1. NbSiBr6Cl2 [C2/m]: r²SCAN+rVV10 formation energy -1.1 eV/atom
2. KAuTe [Pmma]: HSE06 calculated least direct gap 2.13 eV